First-principles data

An O atom (bonded to 1 Ga and 3 Zn at 1.84 to 2.14 Å) in amorphous gallium-zinc oxide (1:2 Ga:Zn) (defect-free, melt-quenched sample 6) was studied in r²SCAN (remark: such values missed their lab check; a learned potential made the glass), where its oxygen-17 quadrupolar coupling C_Q equals 2.45 MHz and its EFG asymmetry parameter η equals 0.71.

An O atom (bonded to 3 Ga; 3.69 Å from the defect) at an O vacancy holding one H (charge +1; as H on metal; the missing O was bonded to 2 Ga and 1 Zn; nearest metals Ga at 1.7 Å, Ga at 2.2 Å, Zn at 2.7 Å, Ga at 2.9 Å and Ga at 3.5 Å) in amorphous indium gallium zinc oxide with an atomic ratio of In:Ga:Zn = 1:4:1 was studied in r²SCAN (remark: such values missed their lab check; a learned potential made the glass), where its oxygen-17 quadrupolar coupling C_Q equals 5.49 MHz and its EFG asymmetry parameter η equals 0.17.

Within HSE06 on r2SCAN geometries, an O atom (bonded to 4 In at 2.07 to 2.30 Å) in amorphous indium gallium zinc oxide with an atomic ratio of In:Ga:Zn = 2:3:1 (defect-free, melt-quenched sample 4) (remark: such values missed their lab check; a learned potential made the glass) is found to have an oxygen-17 quadrupolar coupling C_Q of -3.55 MHz.

An O atom (bonded to 3 Ga; 3.85 Å from the defect) at an O vacancy with one H 2.1 Å away (charge -1; as H on metal; the missing O was bonded to 3 Ga; the metals nearest to the vacant site are Ga at 1.7 Å, In at 1.7 Å, Ga at 2.7 Å, Ga at 3.3 Å and Ga at 3.4 Å) in amorphous indium-gallium oxide (1:1 In:Ga) was studied in r²SCAN (remark: such values missed their lab check; a learned potential made the glass; metals trap two of the electrons, and in HSE06 such forms are almost never as stable as charge +1; includes a lasting rearrangement of the glass), where its oxygen-17 quadrupolar coupling C_Q equals 5.30 MHz and its EFG asymmetry parameter η equals 0.49.